Computed values

## α-cristobalite SiO2(101) with 2.4 OSiMe3 and 2.4 OH per nm², C atom (in a molecule with no bond to the surface; bonded to 3 H and N; one of 6 alike) of intact adsorbed HfCp(NMe2)3, coverage 0.61 per nm²
PBEsol ΔSCF on r²SCAN+rVV10 geometries results
remark: its lab check passed, but had no case like this; one of several forms of this termination
C 1s BE (vs. E_vac of the adsorbate-free surface, one-point calibration to experiment): 289.97 eV

## chlorine-passivated monoclinic HfO2(-111), 2.3 terminal + 6.9 bridging Cl per nm², C atom (bonded to H and 2 O) of intact adsorbed HCOOH, adsorption density 0.76 nm⁻²
PBEsol ΔSCF on r²SCAN+rVV10 geometries results
remark: its lab check passed, but had no case like this; less sure, as electrons probably drifted into a level that the hole pulls down
C 1s BE (vs. E_vac of the adsorbate-free surface, one-point calibration to experiment): 295.07 eV